First-principles data

ordered Al0.4In0.4Ga0.2P0.6As0.4 [Pm] by PBEsol → E_form -0.33 eV atom⁻¹
NdLaTe6 [Amm2] by PET-OMat-S (machine-learned potential) (remark: doubtful: it includes the strain energy of another functional's geometry) → E_form -1.01 eV atom⁻¹
ScIn3O6 [Cm] by PBEsol → E_form -2.09 eV atom⁻¹
FeB-type YNi by PBEsol → E_form -0.43 eV atom⁻¹
CdSn2Cl6 [P-31m] by PBEsol → E_form -1.01 eV atom⁻¹
PtPd3Ni2Si3 [Amm2] by LDA (remark: doubtful: it includes the strain energy of another functional's geometry) → E_form -0.72 eV atom⁻¹
ordered PtS0.5SeTe0.5 [Pm] by LDA (remark: doubtful: it includes the strain energy of another functional's geometry) → E_form -0.42 eV atom⁻¹
ordered NiGe0.5Si0.5 [Pmm2] by PET-OMat-S (machine-learned potential) → E_form -0.30 eV atom⁻¹
ordered CsAuI1.5Br1.5 [Fmm2] by PBE+D3(BJ) (remark: doubtful: it includes the strain energy of another functional's geometry) → E_form -1.02 eV atom⁻¹
MnFe2Pt4Ni5 [P4mm] by PBE (remark: doubtful: it includes the strain energy of another functional's geometry) → E_form -0.15 eV atom⁻¹
BaSrLiReO6 [F-43m] by PBE → E_form -2.34 eV atom⁻¹
RbKW2O6 [Fm-3m] by LDA → E_form -2.53 eV atom⁻¹